| crystal | system | functional | remark | result |
|---|---|---|---|---|
| amorphous InGaZnO4 (cooled at 270 K/ps) | metal atom (of those within 4 Å) whose 1s level changes most at interstitial H (charge +1) | r2SCAN ΔSCF | not checked against measurements; a learned potential made the glass; most sites include a lasting rearrangement of the glass | scatter (1σ) of the core-level In 3d binding-energy shift (over 9 sites where that is In) 0.23 eV |
| a-InGaO (In:Ga = 2:1) | metal atom (of those within 4 Å) whose 1s level changes most at an O vacancy (charge +2) | LAK ΔSCF on r2SCAN geometries | not checked against measurements; a learned potential made the glass; some sites include a lasting rearrangement of the glass | scatter (1σ) of the core-level In 3d binding-energy shift (over 21 sites where that is In) 0.35 eV |
| amorphous In2O3 | metal atom (of those within 4 Å) whose 1s level changes most at an O vacancy (charge +2) | HSE06 ΔSCF on r2SCAN geometries | not checked against measurements; a learned potential made the glass; some sites aren't minima in HSE06; some sites include a lasting rearrangement of the glass | scatter (1σ) of the core-level In 3d binding-energy shift (over 29 sites where that is In) 0.25 eV |
| a-InZnO (In:Zn = 5:1) | metal atom (of those within 4 Å) whose 1s level changes most at interstitial H (charge +1) | HSE06 ΔSCF on r2SCAN geometries | not checked against measurements; a learned potential made the glass; some sites include a lasting rearrangement of the glass | scatter (1σ) of the core-level In 3d binding-energy shift (over 21 sites where that is In) 0.25 eV; scatter (1σ) of the core-level Zn 2p binding-energy shift (over 7 sites where that is Zn) 0.38 eV |